Calculated properties

In₂Al₂AsSb₃ (space group Pm) / GGA-PBEsol / compression modulus: 49 GPa
In₆Te₂Se₃S (space group Cm) / MACE-MPA-0+D3(BJ) (machine-learned potential) / compression modulus: 23 GPa
Hf₂NiPtGe₂ (space group P4̄m2) / PET-OMat-S (machine-learned potential) / compression modulus: 143 GPa
PtPdTe₄ (space group P2₁/c) / GGA-PBEsol / compression modulus: 98 GPa
Na₂CdSnTe₄ (space group I4̄2m) / PET-OMAD-S (machine-learned potential) / compression modulus: 22 GPa
MnFeNi₂ (space group P4/mmm) / SevenNet-0 (machine-learned potential) / compression modulus: 102 GPa
GeSb₂Se₂Te₂ (space group R3m) / rVV10 / compression modulus: 37 GPa
SnHfGeSiO₈ (space group P2) / SevenNet-0 (machine-learned potential) / compression modulus: 211 GPa
hafnium silicate (space group Pmn2₁) / MACE-MPA-0+D3(BJ) (machine-learned potential) / compression modulus: 237 GPa
In₂AlGaP₃As (space group Cm) / r²SCAN / compression modulus: 75 GPa
Pb₄SnSe₅ (space group I4/mmm) / GGA-PBE / compression modulus: 48 GPa
Hg₄S₂TeSe (space group Pm) / Stillinger-Weber (force field) / compression modulus: 56 GPa